Calculated properties

According to ωB97M-V/SMD//B3LYP-D4, H3PO4-induced Si–F bond rupture in Si(OH)3-F in aqueous media (3 further explicit waters, etchant at 1 mol/L, associative path) (remark: this method missed its lab check) has an Eel(reactant complex) − Eel(separated reactants) of -56.5 kJ mol⁻¹, an electronic energy of the first transition state (Si-O bond formation) relative to the separated reactants of -30.3 kJ mol⁻¹, a ΔEel(separated reactants → intermediate adduct) of -43.8 kJ mol⁻¹, a ΔE(TS2, Si–F cleavage + H transfer) vs. separated reactants of -2.9 kJ mol⁻¹ and a relative electronic energy of the product complex (separated reactants set to zero) of -23.9 kJ mol⁻¹.